HfTi2Mo3C6 [P6_3/mcm], (11-21) surface plane
functional: r²SCAN
surface energy γ: 2.90 J/m2

PbTi8Ge15O48 [P1], (1-10) surface plane
functional: r²SCAN
surface energy γ: 0.69 J/m2

TlGd4Al3Ta2O16 [Cc]
functional: r²SCAN+rVV10
volume per atom: 11.9 Å³/atom

PtGe2O6 [P4_2/mnm]
functional: r²SCAN
modulus of elasticity in shear: 123 GPa
Young's modulus (Y): 318 GPa

K3Ba(CN2)(OCN)3 [P1], (-112) surface plane
functional: r²SCAN
surface energy γ: 0.27 J/m2

HoErOsB6 [Pbam], (231) surface plane
functional: LDA
surface energy γ: 2.81 J/m2

Pt2Nb4N3 [P6_3/mmc], no spin
functional: r²SCAN
calculated band gap: 0.00 eV

Ac2MgHfS6 [P2_1/c], (010) surface plane, slab: large
functional: the study of adsorption in HSE06+D4 (starting from r²SCAN+rVV10's structures)
energy of adsorption of CO from the D4-corrected HSE06 hybrid functional: -0.73 eV

BaScHf2N4 [R-3m]
functional: r²SCAN
volume per atom: 13.5 Å³/atom

KCuTeO5 [P2_1/m]
functional: r²SCAN+rVV10
modulus of elasticity in shear: 25 GPa
Young's modulus (Y): 64 GPa

Yb2AlTaO6 [P21/c]
functional: r²SCAN
net magnetic moment μ: 0.00 μB per atom

Ti2CdN [P-3m1]
functional: r²SCAN
ΔHf: -1.10 eV/atom

Ni6Ge3Sb [Amm2]
functional: r²SCAN
volume per atom: 13.1 Å³/atom

bismuth ferrite (BiFeO3) [Pcca], (101) surface plane
functional: r²SCAN+U
surface energy γ: 0.75 J/m2

ordered AcAs0.25P0.75 [Pm-3m], (310) surface plane
functional: r²SCAN
surface energy γ: 0.85 J/m2

K3Na9BiNb3O16 [R3m]
functional: HSE
calculated band gap: 4.02 eV

OsIr [Pmma]
functional: r²SCAN
net magnetic moment μ: 0.00 μB per atom

WOsC [P6_3mc]
functional: r²SCAN
volumetric mass density: 18.18 g/cm3
cohesive energy: 7.80 eV/atom
density of states at the Fermi level: 0.242 per eV per atom

Bi3Fe5O12 [Ia-3d]
functional: HSE
calculated minimum direct band gap: 3.19 eV

Co6Zn2N [Fm-3m]
functional: r²SCAN
volumetric mass density: 8.60 g/cm3
E_hull (compound itself excluded from the hull): 80 meV per atom
cohesive energy: 3.97 eV/atom
density of states at the Fermi level: 0.74 per eV per atom

lithium antimonate (LiSbO3) [Pnna]
functional: r²SCAN
volumetric mass density: 5.42 g/cm3
E_hull (compound itself excluded from the hull): -51 meV per atom
cohesive energy: 4.38 eV/atom

Ba3Nd2Ag2O5Te2 [Cmc2_1]
functional: r²SCAN
remark: without LO-TO splitting
top zone-centre optical mode: 622 1/cm

Al5As3SeS2 [Pmc2_1]
functional: r²SCAN+rVV10
modulus of elasticity in shear: 29 GPa
Young's modulus (Y): 74 GPa

HfZr3C3 [Pm-3m]
functional: r²SCAN
net magnetic moment μ: 0.00 μB per atom